According to LAK on r2SCAN geometries, a Zn atom (bonded to 4 O at 1.90 to 2.10 Å) (the higher in coupling of 2 such) in a-In–Ga–Zn–O with cation ratio In:Ga:Zn = 1:1:4 (defect-free, quenched sample 2) (remark: such values missed their lab check; a learned potential made the glass) has a nuclear quadrupole coupling constant C_Q of ⁶⁷Zn of 30.3 MHz.
According to HSE06 on r2SCAN geometries, a Zn atom (bonded to 3 O; to 4 O without the defect; 1.60 Å from the defect) at an O vacancy holding one H (charge -1; as H on metal; the missing O was bonded to 1 In, 2 Ga and 1 Zn; nearest metals Zn at 1.6 Å, In at 2.0 Å, Ga at 2.3 Å, In at 3.2 Å and Ga at 3.4 Å) in amorphous InGaZnO4 with a low mass density of 5.24 g cm⁻³ (remark: such values missed their lab check; a learned potential made the glass; it may ionize in a larger cell; metals trap two of the electrons, and in HSE06 such forms are almost never as stable as charge +1) has a nuclear quadrupole coupling constant C_Q of ⁶⁷Zn of 17.8 MHz.
According to HSE06 on r2SCAN geometries, a Zn atom (bonded to 4 O; 3.86 Å from the defect) at an O vacancy holding two H (charge +2; as one H on metal and a hydroxyl; the missing O was bonded to 1 In and 3 Zn; nearest metals Zn at 2.0 Å, Zn at 2.3 Å, Zn at 2.4 Å, In at 2.4 Å and Zn at 3.2 Å) in indium zinc oxide (amorphous, 1 In per 3 Zn) (remark: such values missed their lab check; a learned potential made the glass) has a nuclear quadrupole coupling constant C_Q of ⁶⁷Zn of -15.1 MHz.
According to HSE06 on r2SCAN geometries, a Zn atom (bonded to 3 O; to 4 O without the defect; 2.44 Å from the defect) at an O vacancy (charge 0; the missing O was bonded to 1 In and 3 Zn; nearest metals In at 1.3 Å, Zn at 1.7 Å, Zn at 2.4 Å, Zn at 2.6 Å and Zn at 3.5 Å) in indium zinc oxide (amorphous, 1 In per 2 Zn) (remark: such values missed their lab check; a learned potential made the glass) has a nuclear quadrupole coupling constant C_Q of ⁶⁷Zn of 33.0 MHz.
At the HSE06 on r2SCAN geometries level, a Zn atom (bonded to 4 O; 3.79 Å from the defect) at interstitial H (charge -1; as H on metal; nearest metals In at 2.1 Å, In at 2.2 Å, In at 2.2 Å, In at 2.9 Å and Zn at 2.9 Å) in amorphous In-Ga-Zn oxide (In:Ga:Zn = 5:1:6) (remark: such values missed their lab check; a learned potential made the glass; usually not the lowest form at this charge) shows a nuclear quadrupole coupling constant C_Q of ⁶⁷Zn of 17.1 MHz.
At the LAK on r2SCAN geometries level, a Zn atom (bonded to 4 O; 3.22 Å from the defect) at an O vacancy holding two H (charge 0; as two H on metals; the missing O was bonded to 3 In and 1 Zn; nearest metals Zn at 1.9 Å, In at 2.1 Å, In at 2.2 Å, In at 2.7 Å and Zn at 3.2 Å) in indium zinc oxide (amorphous, 1 In per 1 Zn) (remark: such values missed their lab check; a learned potential made the glass) shows a nuclear quadrupole coupling constant C_Q of ⁶⁷Zn of 27.7 MHz.
At the HSE06 on r2SCAN geometries level, a Zn atom (bonded to 5 O at 1.92 to 2.33 Å) in a-In–Ga–Zn–O with cation ratio In:Ga:Zn = 1:1:2 (defect-free, quenched sample 3) (remark: such values missed their lab check; a learned potential made the glass) shows a nuclear quadrupole coupling constant C_Q of ⁶⁷Zn of -38.1 MHz.